Calculated properties

Mg2AsCl [R3m], (11-20) slab, 8.7 Å thick layer / LAK / calculated lowest direct bandgap: 1.471 eV
GaAlAsSb [P3m1], (11-20) surface, 6.3 Å film / PET-OMAD-S (machine-learned potential) / γ_surf: 0.57 J/m^2
B1 BaS / PBEsol / a-axis length: 6.362 Å / theoretical density: 4.369 g/cm³ / average nearest-neighbor distance ⟨dNN⟩: 3.181 Å / minimum nearest-neighbour distance: 3.181 Å [experiment: a = 6.39 Å (rock salt), density 4.25 g/cm³ (cubic, 298 K)]
In2Ga2PAs3 [C2] / PET-MAD-S 1.6+D3(BJ) (machine-learned potential) / cell volume per atom: 24.4 A^3/atom
scheelite HfGeO4, (001) slab, 10.6 Å thick layer / PBE / EA: 3.97 eV
PbSe [Cmcm], sheet, 1 layer / PBE / calculated lowest direct bandgap: 1.243 eV [experiment: bulk PbSe (rocksalt, Fm-3m): smallest direct gap 0.29 eV (300 K)]
Al2GaAs3 [Imm2], (010) slab, 6.1 Å thick layer / r2SCAN / γ_surf: 0.93 J/m^2
PdAu [R-3m], neutral O interstitial, Au-rich limit, 32-atom supercell under +1% (0001) biaxial strain ({111} of the parent cubic lattice) / PBEsol (remark: doubtful) / formation enthalpy: 1.00 eV
HfN [P6_3/mmc], (10-10) slab, 8.2 Å thick layer / PBE / γ_surf: 2.03 J/m^2
MgCd2HgSe4 [Cm], (010) slab, 6.4 Å thick layer / PBEsol / average nearest-neighbor distance ⟨dNN⟩: 2.571 Å / film thickness (nucleus to nucleus): 4.744 Å / minimum nearest-neighbour distance: 2.513 Å
YSi2NbO8 [I-4], In replacing Si (site 2 of 2), substitution level 1/4 / PBE / M_tot per cell: 1 μB / largest local spin magnetic moment μ_spin: 0.135 μB
Ca4PAsI2 [C2/m], (010) surface, 6.5 Å film / HSE06@PBE / calculated lowest direct bandgap: 1.383 eV
InGa4P5 [Cm], neutral P-site vacancy (site 4 of 5), supercell size: 30 atoms / PBEsol (remark: doubtful) / M_tot per cell: 0.112 μB / largest local spin magnetic moment μ_spin: 0.016 μB
Hf2Zr2CN2 [R3m], neutral Hf-site vacancy (6-fold site), supercell size: 28 atoms / PBEsol / density of states within about 0.4 eV of the Fermi energy: 0.462 states/eV per atom
TaNb3AsP3 [Cm] / PET-OMat-S (machine-learned potential) / formation energy from the elements: -0.88 eV atom⁻¹
Ga2TeSe [R3m], two-dimensional crystal, number of layers: 3 / PBE+D3(BJ) / cleavage energy Ecl: 0.33 J/m^2
MnRhP4 [P2/m], (110) slab, 4.8 Å thick layer / PBE / work function φ: 4.79 eV
Fe3Sn, (0001) film, about 8 Å thick, with Si for the outermost Sn / PBEsol / work function φ: 4.68 eV
HfTi3O8 [Cm] / vdW-DF / calculated max. energy gap near EF: 2.303 eV / calculated energy gap between occupied and unoccupied states: 2.303 eV
MnIrSi [Pnma], (010) slab, 3.9 Å thick layer / PBE / γ_surf: 2.09 J/m^2
GaAl3AsSb3 [R3m], neutral Sb-site vacancy (next to 1 Al and 3 Ga), supercell size: 32 atoms / r2SCAN / mean radial displacement of the defect's first coordination shell (positive outward): -0.180 Å / maximum host-atom displacement: 0.630 Å
InGaSb2 [Cm], (010) surface, 5.7 Å film / LDA (remark: doubtful: it includes the strain energy of another functional's geometry) / γ_surf: 0.34 J/m^2
Zn4TeSe2S [P-42m], neutral S on the Se site, supercell size: 32 atoms / HSE06@PBE / calculated max. energy gap near EF: 2.014 eV / calculated energy gap between occupied and unoccupied states: 2.014 eV
rutile RhO2 / r2SCAN / density of states within about 0.4 eV of the Fermi energy: 0.566 states/eV per atom
L12 PdPt3 / LAK / ω_max(Γ) of the simulation cell: 185.8 cm-1
WTiMo2S8 [P-6m2] / rev-vdW-DF2 / density of states within about 0.4 eV of the Fermi energy: 0.151 states/eV per atom
In6TeSe2S3 [Cm], two-dimensional crystal, number of layers: 2 / r2SCAN+D3(BJ) (remark: doubtful) / IP: 6.24 eV
hcp Ru [P63/mmc], (10-10) surface, 9.4 Å film / PBE / work function φ: 4.75 eV [experiment: work function 4.6 eV (single crystal, (10-10) face, recommended from several methods)]
delta-WN [P-6m2], Nb replacing W, substitution level 1/18 / optB88-vdW / density of states within about 0.4 eV of the Fermi energy: 0.523 states/eV per atom
In2GaAlN4 [I-4], neutral In on the Ga site, supercell size: 32 atoms / PBE0@PBE / calculated max. energy gap near EF: 2.618 eV / calculated energy gap between occupied and unoccupied states: 2.618 eV
Sn2SiGe3 [P3m1], neutral native Ge interstitial, 24-atom cell, μi = μi(pure element) / PBEsol / formation enthalpy: 2.21 eV
SnGeSiN4 [Pm], neutral Si-on-Ge antisite (site 2 of 2), 28-atom cell, from the pure elements / r2SCAN / formation enthalpy: -2.50 eV